Computed values

Within r²SCAN molecular dynamics, the recoil ejection of AlCl from the surface of (110) surface of aluminum, initially bare, with 1.1 chlorine atoms added per square nanometer (kick along the outward normal to the group fragment of 1 Al and 1 Cl as a whole, which has 7 Al-Al bonds to the surface and whose Al lies 2.15 Å below the highest atom, 0.90 nm² cell at 0 K, one trajectory after a recoil of 2.704 eV) is found to have a kinetic energy of the fragment of 1 Al and 1 Cl along the normal (at 20.77 fs) of 2.27 eV, a kinetic energy of the fragment of 1 Al and 1 Cl along the normal (at 38 fs) of 1.71 eV, a kinetic energy of the fragment of 1 Al and 1 Cl along the normal (at 65.19 fs) of 1.05 eV, a kinetic energy of the fragment of 1 Al and 1 Cl along the normal (at 92.46 fs) of 0.68 eV, a kinetic energy of the fragment of 1 Al and 1 Cl along the normal (at 135.31 fs) of 0.36 eV and a kinetic energy of the fragment of 1 Al and 1 Cl along the normal (at 189.85 fs) of 0.20 eV.